First-principles data

Mo3Rb2As3 in No. 187; r²SCAN+rVV10; spin polarisation of the current, negative for the minority spin 0.0 %; Fermi velocity 2.77 10⁵ m/s; lowest plasma frequency of any direction 0.66 eV; resistivity times mean free path 63.9 10⁻¹⁶ Ω m²; resistivity times mean free path, along the best axis 27.2 10⁻¹⁶ Ω m²; resistivity times mean free path, along the worst axis 195.1 10⁻¹⁶ Ω m²
PdRhSi in No. 189; GGA-PBEsol; density 9.63 g/cm³; states at Fermi level 0.59 per eV per atom
PbFCl-type BaHCl; GGA-PBEsol; formation energy -1.67 eV per atom
TiFeOsSi in P4/nmm; r2SCAN meta-GGA; formation energy -0.59 eV per atom
Si4OCl4 in No. 6; HSE06 hybrid DFT; calculated band gap 1.97 eV
NaSc(SO4)2 in R3; HSE06 hybrid DFT; calculated least direct gap 6.85 eV
Ta3La2KO11 in No. 150; r2SCAN meta-GGA; formation energy -3.24 eV per atom
ZrLiNSe in No. 59; r²SCAN+rVV10; formation energy -1.70 eV per atom
SnTh2 in No. 194; r2SCAN meta-GGA; density 10.70 g/cm³; cohesive energy 5.50 eV/atom; states at Fermi level 0.522 per eV per atom
ZrCuCsTe3 in No. 63; r2SCAN meta-GGA; net magnetic moment 0.00 μB per atom
TiYSi3 in No. 194; r2SCAN meta-GGA; resistivity at 300 K 24.5 μΩ cm
InSbO4 in No. 65; HSE06 hybrid DFT; calculated least direct gap 2.49 eV